Crystal	Symmetry	System	Functional	Remark	Result
K3HoAc2Se6	C2/m	-	r2SCAN+rVV10	4f levels left out	theoretical band gap E$_{g}$ 2.6 eV
Ti$_{2}$IrS$_{6}$	C2/m, No. 12	-	r2SCAN+rVV10	-	avg. Bader charge (Ti) 1.82 e; avg. Bader charge (Ir) 0.52 e; avg. Bader charge (S) -0.69 e
TaFe2Ru	F-43m	-	r²SCAN	-	magnetization 1.05 T; DOS spin polarization at E$_{F}$ 3 %
C$_{40}$H$_{24}$N$_{6}$O$_{8}$Zn$_{2}$	P$\bar{1}$, No. 2	-	r2SCAN + SOC	-	valence-band spin splitting Δ$_{v}$ 0.00 meV; coefficient α of the SOC-induced valence-band spin splitting 0.00 eV Å; magnitude of the conduction-band spin splitting 0.00 meV; k-linear conduction-band spin-splitting coefficient 0.00 eV Å
NaTiIO$_{6}$	P$\bar{3}$1c, No. 163	-	r²SCAN	-	energy above the convex hull 23 meV/atom; E$_{coh}$ 4.29 eV/atom; ρ 4.19 g/cm³; ΔE$_{f}$ with SOC -1.610 eV/atom
Tl2NiFeF6	I4/mmm	-	r2SCAN+U	-	energy above the convex hull 0.0 meV/atom; ρ 7.48 g/cm³; ΔE$_{f}$ with SOC -2.211 eV/atom
SrAg$_{2}$SiSe$_{3}$S	P1, No. 1	-	r2SCAN+rVV10	-	hole effective mass along a direction 8° from [110] 0.27 m_e; hole effective mass along a direction 11° from [101] 0.35 m_e; hole effective mass along a direction 8° from [011] 0.70 m_e
Ca$_{2}$Cd$_{2}$As$_{3}$	C2/m, No. 12	-	r²SCAN	-	density-of-states mass of conduction electrons 0.34 m_e; N$_{C}$ (300 K) 4.9e+18 per cm³; E$_{CB2}$ − E$_{CB1}$ 0.51 eV; hole effective mass m$_{p}$* 0.35 m_e; effective hole mass for density of states calculations 0.91 m_e; N$_{v}$ at room temperature 2.2e+19 per cm³
TiPdB	Cmcm	-	r²SCAN	-	V/N 12 Å3/atom
Sc$_{5}$Zn$_{4}$In	P4/mmm, No. 123	-	r²SCAN	-	Néel point 42 K; mean-field ordering temperature 62 K; θ$_{CW}$ 48 K; energy width of the spin-wave spectrum 266 meV
Ca$_{2}$AgSi$_{3}$	Fddd, No. 70	-	r²SCAN	-	bare intraband plasma frequency ħω_p 1.65 eV; minimum unscreened plasma energy over polarizations 1.25 eV; lowest-energy plasmon 13.45 eV; solar absorptance α$_{s}$ (opaque) 58 %; visible light transmission (VLT) through a 10 nm film 27 %; width of the hyperbolic region 0.00 eV
Y$_{2}$PtAu	Pmc2$_{1}$, No. 26	-	r²SCAN	-	ρλ along the worst axis 24.7 ×10⁻¹⁶ Ω m²
Ag$_{2}$Au$_{4}$Sn$_{3}$	C2/m, No. 12	119Sn Mössbauer spectrum	r²SCAN	-	average isomer shift relative to CaSnO$_{3}$ or SnO$_{2}$ 2.35 mm/s
Sr$_{2}$PdIn$_{2}$Sn$_{4}$	I4/mmm, No. 139	-	r²SCAN	-	width of the hyperbolic region 0.00 eV; mean imaginary part of the interband dielectric function from 800 to 2500 nm 37
Ba$_{3}$Pd$_{3}$Zn$_{2}$	Cmcm, No. 63	-	r²SCAN	-	Ba-5d N(E$_{F}$) per eV per Ba atom 0.56; Pd-4d N(E$_{F}$) per eV per Pd atom 0.099; Zn-3d N(E$_{F}$) per eV per Zn atom 0.005
K$_{3}$CaF$_{6}$	P2$_{1}$/c, No. 14	-	r²SCAN	-	Ca-3d N(E$_{F}$) per eV per Ca atom 0.029; F-2p N(E$_{F}$) per eV per F atom 1.70
Hf2Ni2Bi	P4/mbm	-	r²SCAN	-	DOS at the Fermi level 0.34 per eV per atom
LaMnN$_{3}$	C2/m, No. 12	-	HSE	-	theoretical band gap E$_{g}$ 1.9 eV
Mn2(SO4)(OH)2	C2/c	-	r2SCAN+U	-	hydrostatic pressure coefficient of the energy gap 1.2 meV/GPa; theoretical band gap volume deformation potential -0.10 eV; theoretical change in the smallest direct energy gap per unit volumetric strain -0.29 eV; volume dependence of the magnetic moment, ∂ln m/∂ln V 0.07; bulk modulus (K) 78.9 GPa
Mg$_{2}$Pd$_{2}$Zn$_{3}$	C2/m, No. 12	-	r²SCAN	-	enthalpy of formation -0.4 eV/atom
Cs$_{2}$Tl$_{2}$Te$_{2}$Se	C2/m, No. 12	-	r2SCAN+rVV10	-	V/N 43 Å3/atom
Sr$_{2}$PdPt$_{4}$Ga$_{3}$	P$\bar{4}$m2, No. 115	-	r²SCAN	-	width of the hyperbolic region 0.00 eV; mean imaginary part of the interband dielectric function from 800 to 2500 nm 46
high-temperature clinoenstatite (magnesium metasilicate)	C2/c, No. 15	-	r²SCAN	-	effective electron mass along c* 0.43 m_e; electron effective mass m$_{e}$* along the b direction 0.45 m_e; effective mass of electrons along the crystallographic a axis 0.47 m_e
Sr$_{3}$Pd$_{2}$Al	P2$_{1}$/c, No. 14	-	r²SCAN	-	ρλ along the worst axis 42.9 ×10⁻¹⁶ Ω m²